Calculated properties

| compound | space group | method | calculated band-gap energy [eV] |
|---|---|---|---|
| CsInCl4 | #137 | DFT-HSE06 | 5.30 |